First-principles data

An ordered monolayer of the phosphonic acid C10H6F17O3P (R-PO(OH)2 → RPO3H* + ½ H2, R = 1H,1H,2H,2H-perfluorodecyl) on adsorbate-free Ir(111) surface (molecular coverage 2.24 nm⁻², 1 per periodic cell) was studied in r2SCAN+rVV10 on rev-vdW-DF2 geometries (remark: not checked against measurements; a thicker slab probably binds a little more strongly), where its reaction energy per molecule (from the uncoated surface and the gas, negative if favourable) equals -1.94 eV.
Within rev-vdW-DF2, an ordered monolayer of the phosphonic acid C6H2F5O3P (R-PO(OH)2 → RPO3H* + ½ H2, R = pentafluorophenyl) on adsorbate-free Ta(110) surface (molecular coverage 3.72 nm⁻², 2 per periodic cell) (remark: not checked against measurements) is found to have a reaction energy per molecule (from the uncoated surface and the gas, negative if favourable) of -3.30 eV, a reaction energy per area (from the uncoated surface and the gas, negative if favourable) of -12.3 eV/nm² and a work function of the uncoated surface of 4.98 eV.
Within optB88-vdW on rev-vdW-DF2 geometries, an ordered monolayer of the amine C4H11N (R-NH2 → RNH2*, R = butyl) on clean monoclinic ZrO<sub>2</sub>(001) (molecular coverage 2.48 nm⁻², 2 per periodic cell) (remark: not checked against measurements; the surface may rebuild to a lower form; includes a rearrangement of the surface) is found to have a reaction energy per molecule (from the uncoated surface and the gas, negative if favourable) of -2.03 eV.